When MoO2I2 on Mo(111) is calculated with detailed balance with unit sticking on rev-vdW-DF2 (remark: this method missed its lab check on binding energies; a bond is so stretched that an adsorbate may be little more than its pieces; some starts fell apart, so it may be short-lived), the log10 of the desorption rate constant in s⁻¹ at 200 °C is -58.4, the log10 of the desorption rate constant in s⁻¹ at 300 °C is -45.0 and the log10 of the desorption rate constant in s⁻¹ at 400 °C is -35.6. We ran detailed balance with unit sticking on r2SCAN+rVV10//rev-vdW-DF2 on the Si-terminated MoSi2(10-11) slab (hexagonal bulk structure) with MoF3 adsorbed (remark: the same calculation in rev-vdW-DF2 missed its lab check on binding energies; the surface itself rearranges; a bond is so stretched that an adsorbate may be little more than its pieces; some starts fell apart, so it may be short-lived) and found that its log10 of the desorption rate constant in s⁻¹ at 200 °C is -21.9, its log10 of the desorption rate constant in s⁻¹ at 300 °C is -15.0 and its log10 of the desorption rate constant in s⁻¹ at 400 °C is -10.2. When CH2NCCH on Ru(10-11) is calculated with detailed balance with unit sticking on optB88-vdW//rev-vdW-DF2 (remark: the same calculation in rev-vdW-DF2 missed its lab check on binding energies), the log10 of the desorption rate constant in s⁻¹ at 200 °C is -26.8, the log10 of the desorption rate constant in s⁻¹ at 300 °C is -18.7 and the log10 of the desorption rate constant in s⁻¹ at 400 °C is -13.1.